Computed values

Ti$_{3}$VC$_{2}$P$_{2}$ [No. 156] / r2SCAN / unit-cell parameter a 3.154 angstrom / length of lattice vector c 11.29 angstrom